Compound; Symmetry; Theory; Remark; Phonon-limited in-plane resistivity ρ_ab at 300 K [micro-ohm cm]; Phonon-limited resistivity along the c axis at 300 K [micro-ohm cm]; EPC constant λ; Electron mean free path (EMFP) at 300 K [nm]; experimental value
hcp Sn; P63/mmc; PBEsol; doubtful; 15.51; 13.00; 1.551; 5.055; "Sn (I41/amd): electron–phonon coupling constant 0.7 (crystalline state); Sn (tetragonal, I41/amd): resistivity 9.9 μΩ cm (single crystal, in the basal plane, 293 K), resistivity 13.3 μΩ cm (along c, 298 K)"